Computed values

| compound | symmetry | method | result |
|---|---|---|---|
| B2Ir3Sc | No. 191 | MACE-MPA-0 (machine-learned potential) | cell volume per atom 13 Å³/atom |
| PtAuAg2 | P4mm | PBEsol | electronic DOS in a window of about ±0.2 eV centered on the Fermi energy 0.379 states/eV per atom; Fermi velocity averaged over the Fermi surface 8.550 10⁵ m/s; VRH shear modulus G 42.25 GPa; E_VRH 116.8 GPa; elastic constant C11 242.1 GPa; elastic constant C12 111.4 GPa |
| Cd2InKSe2Te2 | No. 42 | r²SCAN+D3(BJ)-ATM | ΔH_f -0.7 eV/atom |
| HfMgZn6 | No. 123 | PET-OMat-S (machine-learned potential) | ΔH_f -0.1 eV/atom |